Crystal  Space group  Theory  Strongest infrared line [cm-1]  Strongest infrared line's intensity [km/mol]  Total infrared intensity [km/mol]  Highest polar longitudinal frequency [cm-1]
Eu3GaO6  Cmc2_1  r2SCAN and HSE06  337  886  7181  670
C5H6BiCl4N  Cc  r2SCAN+rVV10 and r2SCAN  3370  921  3336  3378